DFT results

| formula | space group | theory | width of the hyperbolic frequency range [eV] | average interband ε₂ between 800 and 2500 nm |
|---|---|---|---|---|
| V5Fe | #65 | r2SCAN | 0.00 | 48 |